Calculated properties

Q: What does transition-state theory on RPBE//r2SCAN+rVV10 give for the reaction O-AlMe(OiPr)* + O3 → O-Al(OiPr)(OOOMe)* (oxidant's insertion; following O-H* + AlMe2(OiPr) → O-AlMe(OiPr)* + CH4; the grafted Al is bonded to one O and one OH of the surface) on α-cristobalite SiO2(101) with 4.9 single silanols per nm² (1.63 nm² cell) (remark: not checked against measurements; a barrierless path may exist; a lower path may exist; one determinant describes ozone poorly)?
A: The log10 of the reaction rate per free site in s⁻¹ from the gas at 1 Torr and 100 °C is -2.4, the log10 of the reaction rate per free site in s⁻¹ from the gas at 1 Torr and 200 °C is -1.5, the log10 of the reaction rate per free site in s⁻¹ from the gas at 1 Torr and 300 °C is -0.8 and the log10 of the reaction rate per free site in s⁻¹ from the gas at 1 Torr and 400 °C is -0.3.

Q: What does PBEsol + dilute-defect thermodynamics give for Al_Zr in ZrAl in Cmcm (remark: not checked against measurements)?
A: The low-T effective defect formation energy, E_f^eff, for the on-stoichiometry crystal is 1.14 eV.

Q: What does ωB97M-V/SMD//B3LYP-D4 give for the aqueous cleavage of the Ge-N bond of Ge(OH)3-NHGeH3 (a cluster model of germanium oxynitride) by HF (associative pathway, 3 additional explicit waters, etchant concentration 1 mol/L) (remark: this method missed its lab check; the change with temperature is unreliable)?
A: The overall free-energy barrier ΔG‡ (80 °C, largest climb from the reactants or any earlier minimum) is 41.5 kJ/mol and the log10(k_Eyring/s⁻¹) per bond at 80 °C with 1 mol/L etchant is 6.7.

Task: estimate the unimolecular rate theory on ωB97M(2)//PBE0-D3(BJ) result for gaseous TaCl5 (10 Pa diluted in 100 Pa N₂) (remark: the same calculation in ωB97M-V missed its lab check on main-group rates).
Answer: decadic logarithm of the maximum total rate coefficient for single-step unimolecular decomposition in s⁻¹ at 100 °C -31.6, decadic logarithm of the maximum total rate coefficient for single-step unimolecular decomposition in s⁻¹ at 200 °C -21.3, decadic logarithm of the maximum total rate coefficient for single-step unimolecular decomposition in s⁻¹ at 300 °C -14.5, decadic logarithm of the maximum total rate coefficient for single-step unimolecular decomposition in s⁻¹ at 400 °C -9.9 and temperature at which the upper bound on the total single-step unimolecular decomposition rate constant reaches 0.01 s⁻¹ 720 °C

Task: estimate the r2SCAN+rVV10 result for Ge(NMe2)4 adsorbed on bare Cu(111) (undissociated, 1.14 molecules/nm²).
Answer: min. d(N–Cu), adsorbate N to surface Cu 2.29 angstrom, largest change in d(Ge–N) from the free to the adsorbed molecule 0.077 angstrom, largest change in d(C–N) from the free to the adsorbed molecule 0.034 angstrom and largest change in d(C–H) from the free to the adsorbed molecule -0.012 angstrom

Task: estimate the DD-PBE0 result for N on O's site in amorphous InGaZnO4 of low density (5.53 g/cm³) (at an O site originally bonded to Ga at 1.83 Å, Zn at 1.98 Å, In at 2.16 Å, Zn at 2.49 Å, Fermi level at the conduction band minimum, against ½N2 and ½O2) (remark: a learned potential made the glass; not checked against measurements, and a related check on crystals missed; one site in one model).
Answer: E_f (q = +1) 6.55 eV and E_f (q = -1) 3.43 eV

Q: What does ωB97M-V/SMD//B3LYP-D4 give for the aqueous cleavage of the Sn-O bond of Sn(OH)3-OIn(OH)2(H2O) (a cluster model of an oxide of In, Ga, Zn or Sn, such as IGZO or ITO) by F⁻ (extra explicit waters: 3, etchant: 1 M, path: new group binds to the metal first) (remark: this method missed its lab check; the change with temperature is unreliable; the metal has fewer neighbors than in many solids, so may react far more easily than its film; the metal may hold too few waters; ωB97M-V's barriers on metals are below measured ones; forms with a further bridge, which can be much lower, were left out)?
A: The overall free-energy barrier ΔG‡ (80 °C, largest climb from the reactants or any earlier minimum) is 41.3 kJ/mol and the log10(k_Eyring/s⁻¹) per bond at 80 °C with 1 mol/L etchant is 6.8.

Task: estimate the r2SCAN + transition-state theory with r2SCAN vibrations result for a single nickel adatom on the nickel/silicon-terminated (010) face of MnP-structured NiSi (surface reconstruction not considered) (remark: this method missed its lab check on pure metals' adatoms; its lowest form is Si vacancy plus Si on Ni's site plus 2 × Ni adatom; this ideal face wouldn't be stable in equilibrium).
Answer: lg D_defect (D in cm²/s, 300 °C, along [100]) -10.6

Q: What does DFT-r2SCAN give for the asymmetric 33.6° grain boundary (-2 -13 5)/(-3 -3 2) (Σ33) in CsCl-type RhAl?
A: The largest void radius, taken to atomic centers with no atomic radius subtracted is 2.08 angstrom.

Task: estimate the LAK on r2SCAN geometries result for an H atom (of a hydroxyl; nearest O at 0.984 and 1.59 Å; its O has Ga at 1.87 Å (which has 5 O), In at 2.18 Å (6 O)) at interstitial H (charge +1; as a hydroxyl; nearest metals Ga at 2.5 Å, Ga at 2.6 Å, In at 2.7 Å, Ga at 2.7 Å and In at 2.9 Å) in a-InGaO (In:Ga = 1:2) (remark: such values missed their lab check, which had only other elements; a learned potential made the glass; includes a lasting rearrangement of the glass).
Answer: electric quadrupole coupling constant C_Q of the ²H nucleus 0.222 MHz and ηQ 0.12

Task: estimate the RPBE//rev-vdW-DF2 result for the reaction Ru(C6H6)* + O* → Ru(cyclo[CCHCHCHCHCH])* + OH* on Ru(10-11) (remark: this method puts whole depositions too far uphill).
Answer: reaction energy with each species adsorbed separately 0.23 eV

Q: What does ωB97M-V//ωB97X-D3(BJ) give for the addition reaction RuO₄ + BH₃ → RuH(O)₃(BH₂O) in the gas phase (remark: not checked against measurements; a species has a lower, rearranged form)?
A: The ΔH_rxn at 298 K is -86.0 kJ/mol, the ΔG of reaction at 100 °C and 1 bar is -40.5 kJ/mol, the ΔG of reaction at 200 °C and 1 bar is -28.1 kJ/mol, the ΔG of reaction at 300 °C and 1 bar is -15.8 kJ/mol and the ΔG of reaction at 400 °C and 1 bar is -3.6 kJ/mol.

Q: What does r2SCAN-D4//ωB97X-D3(BJ) give for gaseous SiF(OMe)3 (name: fluorotrimethoxysilane) (remark: not checked against measurements)?
A: The vertical ionization potential is 9.92 eV and the IP_ad is 9.46 eV.

Task: estimate the HSE06 on r2SCAN geometries (VASP) result for substitutional Sb on the As sublattice at an anti-phase boundary on (110) in GaAs in F4̄3m (laterally shifted from the ideal geometry, q = 0, referenced to the corresponding bulk site) (remark: not checked against measurements; the reference site may not be converged).
Answer: site energy ΔE with a coordination shell of 1 As and 3 Ga, 1.1 Å from the central plane of the planar defect -0.200 eV and site energy ΔE for 4-fold Ga coordination, 3.0 Å from the central plane of the planar defect 0.044 eV

Task: estimate the HSE06 on r2SCAN geometries result for an O atom (bonded to 4 In; 2.71 Å from the defect) at an O vacancy (charge +2; the missing O was bonded to 3 In; nearest metals In at 1.9 Å, In at 2.3 Å, In at 2.4 Å, In at 3.1 Å and Ga at 3.2 Å) in amorphous In-Ga oxide (In:Ga = 1:1) (remark: such values missed their lab check; a learned potential made the glass).
Answer: C_Q(¹⁷O) 2.97 MHz

Q: What does CCSD(T)//ωB97X-D3(BJ) give for dissociative ionization of gaseous ZnCl₂(C₂H₄) to ZnCl₂⁺ + C₂H₄ + 2e⁻ by electron impact (remark: not checked against measurements)?
A: The minimum energy thermochemically required for the reaction at 0 K is 12.10 eV.